According to r2SCAN meta-GGA, a Hf$_2$Sn(103) slab [No. 62] has an E$_{vac}$ − E$_F$ of 3.9 eV. At the DFT (PBEsol) level, a Cr3Si-type Mo$_3$Sn(110) slab shows an E$_{vac}$ − E$_F$ of 4.5 eV.